Calculations on the (11-20) facet of BaMoF<sub>6</sub> (R-3m) (11.2 Å thin film) with r²SCAN (remark: doubtful: the gap is so narrow that the bands may be crossed or inverted) yield a calculated energy band gap of 0.10 eV.

Calculations on the (100) facet of BaSr<sub>2</sub>CaSb<sub>2</sub>O (I4mm) (12.3 Å thin film) with GGA-PBEsol yield a calculated energy band gap of 0.00 eV.